| compound | symmetry | system | functional | ¹⁷O Fermi contact term [MHz] | axial component of the ¹⁷O hyperfine tensor, (A∥ − A_iso)/2 [MHz] | CQ(¹⁷O) [MHz] | spin density integrated over the atom's Voronoi cell [electrons] |
|---|---|---|---|---|---|---|---|
| monoclinic HfO2 | P21/c | F on O's site next to La on Hf's site, charge +1, spin 1/2, on the O site with 3 Hf at a mean 2.08 Å, about C1 symmetry, nucleus: O with 1 O at 2.09 Å and 4 Hf at 2.21 to 2.46 Å, 2.09 Å from the atom with the most spin | DD-PBE0 on HSE06 geometries | -70.5 | -73.1 | -7.06 | 0.449 |